Calculated properties

When orthorhombic Cl3F (space group Cmc21) is calculated with PET-MAD-S 1.6+D3(BJ) (machine-learned potential), the formation energy is -0.33 eV/atom. When Ta3NbAs4O4 (space group P1) is calculated with MACE-MPA-0 (machine-learned potential), the formation energy is -1.35 eV/atom. We ran MACE-MPA-0 (machine-learned potential) on NbRu3Si4 (space group R3) and found that its formation energy is -0.61 eV/atom. When trigonal Co2PdAl3 (space group P-3m1) is calculated with vdW-DF2, the formation energy is -0.60 eV/atom.